Within r²SCAN, tetragonal Ba2LuAgO4 (P4/mmm) is found to have a volume of 20 Å³ per atom.
orthorhombic Dy2Ga2Al (Immm) was studied in r²SCAN, where its shear modulus equals 52 GPa and its Young's modulus equals 127 GPa.